Simulation summary

1. a-InGaZnO₄ at a low density of 5.24 g/cm³, O atom (bonded to 1 In, 1 Ga and 1 Zn at 1.87 to 2.10 Å), undefected host, quenched structure no. 1: r2SCAN (remark: such values missed their lab check; a learned potential made the glass) quadrupole coupling C_Q of ¹⁷O 4.90 MHz, field-gradient asymmetry η 0.52
2. O(2×1)/Mo(110) with threefold-hollow adsorption at θ_O = 0.5, reacted AlEt3 (split into C4H10Al (on O) and C2H5 (on Mo)), adsorbed at an areal density of 0.89/nm²: r2SCAN on r2SCAN+rVV10 geometries (remark: other products may be lower) work function with the adsorbate 4.51 eV
3. AlF(ads) on Ru(0001): optB88-vdW//rev-vdW-DF2 (remark: the same calculation in rev-vdW-DF2 missed its lab check on binding energies) harmonic free energy of adsorption at 10 Pa (200 °C) -1.69 eV, harmonic free energy of adsorption at 10 Pa (300 °C) -1.46 eV, harmonic free energy of adsorption at 10 Pa (400 °C) -1.24 eV
4. atomic O adsorbed on bare α-quartz SiO2(0001), closed by siloxane bridges, coverage 0.70 per nm²: r2SCAN+rVV10 deformation energy of the surface 0.00 eV, interaction energy of the deformed adsorbate and surface -0.11 eV, nonlocal dispersion term of the adsorption energy -0.05 eV, zero-point energy change on adsorption 0.01 eV
5. monoclinic HfO2 [P21/c], La on Hf's site next to interstitial H, net spin 1 μB at charge +1 and 0 μB at charge 0, in a metastable form at charge 0: HSE06 transition level above valence band (+1/0) 0.58 eV, transition level below conduction band (+1/0) 5.14 eV
6. wurtzite CoO(0001) with 5.7 bridging OH per nm² (a model of cobalt's native oxide), tricarbonyl(2,3-dimethylbutadiene)ruthenium adsorbed, 1.40 nm² cell: transition-state theory on r2SCAN+rVV10 (remark: not checked against measurements) Arrhenius activation energy of molecular desorption (250 °C) 0.68 eV, log10 of the prefactor of molecular desorption in s⁻¹ (250 °C) 17.8, log10 of the rate constant of molecular desorption in s⁻¹ (150 °C) 9.7, log10 of the rate constant of molecular desorption in s⁻¹ (250 °C) 11.3, log10 of the rate constant of molecular desorption in s⁻¹ (350 °C) 12.3, log10 of the rate constant of molecular desorption in s⁻¹ (450 °C) 13.0
7. the aqueous equilibrium [Fe(C4H4O6)(H2O)4]⁺ ⇌ [Fe(C4H3O6)(H2O)3] + H2O + H⁺, ligand, in any protonation state: L-tartrate: ωB97M-V/SMD//B3LYP-D4 with no outer waters and a literature proton hydration energy (remark: this method missed its lab check; the method's mean absolute error on like measurements is 4.1 log units) pKa at 25 °C -2.4, standard Gibbs energy of reaction at 25 °C -13.7 kJ/mol
8. gas-phase ion-pair formation e⁻ + VCp → V⁺ + Cp⁻ + e⁻: PBE0-D3(BJ)//ωB97X-D3(BJ) (remark: not checked against measurements) thermochemical threshold energy at 0 K 8.55 eV
9. Si–O bond cleavage in Si(OSiH₃)₃-OH (a cluster model of SiO₂) by H₃PO₄ together with H₃O⁺ in aqueous solution, microsolvated by 3 additional H2O, c(preassociated etchant) = 1 mol/L, associative path: LC-ωPBE-D3(BJ)/SMD//B3LYP-D4 (remark: this method missed its lab check; in ωB97M-V/SMD it lies below a neighboring minimum, so is no barrier from that side) Gibbs energy of the second transition state relative to the separated reactants (Si-O breaks, 25 °C) 46.3 kJ/mol